Simulation summary

formula; space group; system; functional; work function [eV]
Dy2MgTa2WN6; Cmcm; (001) surface; r2SCAN; 2.93
Ca2Sc4SiSe5; P2/m, No. 10; (11-2) slab; r2SCAN; 2.95
FeIr8; I4/mmm, No. 139; (301) slab; r2SCAN; 5.45
BaGe3; P63/mmc, No. 194; (10-11) slab; r2SCAN; 3.57
PbSc3Te6; R-3; (0001) surface; r2SCAN; 4.86
MgSi10C10; R3m; (11-20) surface; PBEsol; 5.12
Co2Al9; P21/c, No. 14; (10-2) slab, no spin; r2SCAN; 4.12
TiMo2Ge; Fm-3m, No. 225; (211) slab; PBEsol; 4.00
Pd2Pt; Immm, No. 71; (110) slab; r2SCAN+rVV10; 5.48
Bi2SbTe4; R-3m, No. 166; (0001) slab; r2SCAN+rVV10; 4.46
Sc2WB6; Pbam, No. 55; (041) slab; r2SCAN; 4.12
Os2TiAl; Fm-3m; (211) surface; PBEsol; 4.50
TaW6; R-3m, No. 166; (21-37) slab; r2SCAN+D4; 4.24
MnAg3; P4/mmm, No. 123; (103) slab; r2SCAN; 4.28
CoAlSi6; R-3, No. 148; (3-2-12) slab, no spin; r2SCAN; 4.55
alpha-MoB; -; (114) slab; r2SCAN; 4.47
Pd3Se4; C2/m, No. 12; (001) slab; LDA; 5.44
Mo3C2; Pnnm; (100) surface; r2SCAN; 4.02
Ta5GaSn2; I4/mcm; (321) surface; r2SCAN; 4.45
MnFeGe2; P21; (100) surface; r2SCAN; 4.52
CsCl-type LiAg; Pm-3m, No. 221; (110) slab; r2SCAN; 3.40
CaYTe2; Fd-3m, No. 227; (100) slab; r2SCAN; 2.85
Mg5Ga3; I4/mcm, No. 140; (411) slab; r2SCAN; 3.70
CaIrO3; Cmcm, No. 63; (011) slab; r2SCAN; 4.92
Ir2InSb; P-6m2, No. 187; (11-20) slab; r2SCAN; 4.76
YZn2Ga; Cmcm; (131) surface; r2SCAN; 4.02
ScFe3Co4; Im-3m, No. 229; (211) slab; r2SCAN; 4.06
Sc2H2S; P63/mmc; (10-10) surface; r2SCAN; 3.61
Li3Mn3Sn2; P-3m1, No. 164; (0001) slab; r2SCAN; 3.72
Sc4Ru2ZnAl; P4/mmm; (103) surface; r2SCAN; 3.54
Re3B; R-3c, No. 167; (0001) slab; r2SCAN; 5.31
Y2AsN; R-3m, No. 166; (10-14) slab; r2SCAN; 3.59